First-principles data

Compound & Symmetry & Case & Method & Remark & Result \\
\hline
theta-Al$_{2}$O$_{3}$ (001) slab model (space group C2/m, 6 cation layers, no substrate) & - & indexed on a 11.8 × 2.9 × 5.6 Å cell, 2×1 cell, with 3 H2O taken up on each face per 34 Å² cell & one-shot HSE06 on r2SCAN+rVV10 orbitals and geometries & the same calculation in r2SCAN+rVV10 missed its lab check & surface energy σ (mean of both faces, relative to the crystal and free H2O at 0 K) -0.39 J/m2; ΔE$_{ads}$ per H$_{2}$O vs. the bare slab (exothermic if negative) -1.950 eV \\
Nb$_{4}$CoSi & P4/mcc & r2SCAN structure & LAK & - & areal ballistic conductance for transport normal to the (001) plane 0.484 ×10¹⁵ S/m²; areal ballistic conductance for transport normal to the (100) plane 0.399 ×10¹⁵ S/m²; areal ballistic conductance for transport normal to the (110) plane 0.407 ×10¹⁵ S/m²; areal ballistic conductance for transport normal to the (101) plane 0.458 ×10¹⁵ S/m²; areal ballistic conductance for transport normal to the (111) plane 0.449 ×10¹⁵ S/m² \\